Calculations on a surface O atom (bonded to H and Si, and to V of the adsorbate; level with the adsorbate-free surface's top heavy atom) beside the adsorbed product of the step O-VO(OiPr)2* + H → O-VO(OiPr)* + iPrOH (earlier: VO(OiPr)3 binds at O-H and loses OiPr as iPrOH) on (101)-oriented α-cristobalite SiO2 with a single-silanol surface concentration of 4.9 × 10¹⁴ cm⁻² (θ = 0.61 nm⁻²) with HSE06 ΔSCF on r2SCAN+rVV10 geometries (remark: its lab check passed, but had no case like this; the product may have lower forms) yield a core-level O 1s binding energy (from the vacuum level of the adsorbate-free surface, calibrated to one measured line) of 539.79 eV and a core-level O 1s binding-energy shift (relative to the substrate's own line) of 1.83 eV.
Calculations on a surface O atom (bonded to 3 Hf, and to Ge of the adsorbate; 1.4 Å below the adsorbate-free surface's top heavy atom) beside reacted GeCl4 (split into Cl3Ge (on Hf and O) and Cl (on Hf)) on hydroxylated monoclinic HfO2(-111), with 2.3 terminal OH and 2.3 bridging OH per nm² (coverage 0.76 per nm²) with HSE06 ΔSCF on r2SCAN+rVV10 geometries (remark: its lab check passed, but had no case like this; other products may be lower) yield a core-level O 1s binding energy (from the vacuum level of the adsorbate-free surface, calibrated to one measured line) of 535.74 eV and a core-level O 1s binding-energy shift (relative to the substrate's own line) of 0.54 eV.
With r2SCAN ΔSCF on r2SCAN+rVV10 geometries, we obtain for a surface O atom (bonded to H and 3 Al; donating an H bond to Br; 0.1 Å above the adsorbate-free surface's top heavy atom) beside reacted HBr (split into Br (on Al) and H (on O)) on clean α-Al2O3(1-102) surface (θ = 0.82 nm⁻²) (remark: its lab check passed, but had no case like this; other products may be lower) a core-level O 1s binding energy (from the vacuum level of the adsorbate-free surface, calibrated to one measured line) of 537.70 eV, a core-level O 1s binding-energy shift (relative to the substrate's own line) of 1.69 eV, an initial-state part of the O 1s shift (relative to the substrate's own line) of 1.32 eV and a final-state (screening) part of the O 1s shift (relative to the substrate's own line) of 0.37 eV.
With HSE06 ΔSCF on r2SCAN+rVV10 geometries, we obtain for a surface O atom (bonded to H and Zn; accepting an H bond from O; 0.6 Å above the adsorbate-free surface's top heavy atom) beside intact adsorbed Si2H6 on hydroxylated wurtzite ZnO(0001) surface with 5.6 OH per nm² in bridge sites (θ = 0.92 nm⁻²) (remark: its lab check passed, but had no case like this; the slab has an unscreened polarization field; the slab's own field lowers the top's lines by roughly 0.2 eV against the substrate's; at best metastable, as a reacted form is lower; a bond of the surface opens) a core-level O 1s binding energy (from the vacuum level of the adsorbate-free surface, calibrated to one measured line) of 534.23 eV and a core-level O 1s binding-energy shift (relative to the substrate's own line) of 1.11 eV.
With PBEsol ΔSCF on r2SCAN+rVV10 geometries, we obtain for an O atom (in CH3O; bonded to C, and to Ti of the surface; accepting an H bond from O) of the adsorbed product of the step OH* + MeOH → OMe* + H2O on hydroxylated (001) face of anatase-phase TiO2 bearing 4.7 terminal OH groups per square nanometer (θ = 0.78 nm⁻²) (remark: the real surface's full reconstruction is left out; the product may have lower forms) a core-level O 1s binding energy (from the vacuum level of the adsorbate-free surface, calibrated to one measured line) of 537.07 eV and a core-level O 1s binding-energy shift (relative to the substrate's own line) of 1.39 eV.